{"compound": "GeSi2O6", "space_group": "C2", "system": "temperature: 300", "method": "Boltzmann equation in the hybrid HSE06", "mean lattice thermal conductivity at 300 K by the Boltzmann equation in HSE06 [W/(m K)]": 5.22, "lattice thermal conductivity in its worst direction at 300 K by the Boltzmann equation in HSE06 [W/(m K)]": 3.92, "ratio of the best direction's lattice thermal conductivity to the worst's at 300 K by the Boltzmann equation in HSE06": 1.81, "mean width of the phonons, as a share of their frequency, in HSE06 at 300 K [%]": 2.0, "share of the lattice thermal conductivity that is tunnelling between modes in HSE06 at 300 K [%]": 5.35}